First-principles data

When a supported Pt_4 cluster on a single layer of MoTe$_{2}$ (minimum-energy surface-parallel geometry) is calculated with r²SCAN+rVV10, the shortest Pt-Pt distance within the cluster is 2.62 Å, the shortest distance to a surface Te atom is 2.54 Å, the net Bader charge on the cluster is -1.27 e, the net Hirshfeld spin moment on the cluster is 0.0 μB and the adhesion energy against the free cluster frozen in this shape (positive if bound) is 5.90 eV.
When the band of the O-H stretch of weakly hydrogen-bonded OH bonded to Si (3 modes per cell) at the reacting site after the step O-SiMe3* + Si2Cl6 → O-Si(SiCl3)Cl2* + SiMe3Cl (earlier: SiMe3(NMe2) binds at O-H and loses NMe2 as HNMe2; SiCl3 = trichlorosilyl) on α-cristobalite SiO$_{2}$(101) surface with 4.9 single silanol groups per nm² (in-plane cell area of 1.6 nm²) is calculated with GGA-PBEsol (remark: such values missed their lab check in r2SCAN+rVV10; the product may have lower forms), the harmonic wavenumber (intensity-weighted mean) is 3592 cm-1.